DFT results

RaHfS3 in Pnma; r2SCAN+rVV10; rigidity modulus 32 GPa; Young's modulus (Y) 81 GPa
Ca3 Li8 N12 Si4 Sr3 in P2, monoclinic; r²SCAN; rigidity modulus 71 GPa; Young's modulus (Y) 173 GPa
Cu2 K1 O12 Rh6 in C2/m, monoclinic; r²SCAN; calculated energy band gap 0.00 eV
AgZn2AlTe4 in I-42m; r²SCAN; shallow-donor binding energy in the hydrogenic effective-mass approximation 17.3 meV; donor Bohr radius 40.6 Å; effective static dielectric constant seen by a point charge 10.3
F7 Sb1 Sr1 in P-1, triclinic; r²SCAN; K_0 35 GPa
Ir2 Mn1 in Cm, monoclinic; r²SCAN; magnetization M 0.00 Bohr magnetons per atom
MgHg10TcTe4S8 in P1; r2SCAN+rVV10; mass density 7.18 g cm⁻³; E_hull (compound itself excluded from the hull) 173 meV per atom; E_coh 2.32 eV atom⁻¹; N(E_F) 0.02 per eV per atom
Al1 La2 O6 Rh1 in P2_1/c, monoclinic; r²SCAN; V/N 11.7 Å³/atom
C8 Na3 O8 Zr12 in R-3m, rhombohedral; GGA-PBEsol; mass density 5.73 g cm⁻³; E_hull (compound itself excluded from the hull) 25 meV per atom; N(E_F) 0.12 per eV per atom
Be2 Ge1 O4 in I-42d, tetragonal; HSE; formation energy from the elements -2.31 eV atom⁻¹
Bi1 Pb1 Pt1 in P-62m, hexagonal; r²SCAN; K_0 85 GPa
Ba1 Na1 O6 Sc1 W1 in F-43m, cubic; r²SCAN; rigidity modulus 88 GPa; Young's modulus (Y) 224 GPa